First-principles data

Al3Sc (space group Pm-3m), dissolved Ga, rich limits set by the pure elements or spontaneous vacancies, ignoring other compounds | PBEsol on r2SCAN geometries (remark: the same calculation in r2SCAN missed its lab check) | equilibrium activation energy for diffusion by the Al vacancy mechanism, relative to its most stable site (Al-rich limit) 2.55 eV | activation energy for Al-vacancy-mediated diffusion at equilibrium under Sc-rich conditions, referenced to the most stable site 1.92 eV
TiAl3 (space group I4/mmm), dissolved Sn, rich limits set by the pure elements or spontaneous vacancies, ignoring other compounds | PBEsol on r2SCAN geometries (remark: the same calculation in r2SCAN missed its lab check; this route is in doubt) | activation energy for Al-vacancy-mediated diffusion at equilibrium under Ti-rich conditions, referenced to the most stable site 2.57 eV | equilibrium activation energy for diffusion by the Al vacancy mechanism, relative to its most stable site (Al-rich limit) 3.11 eV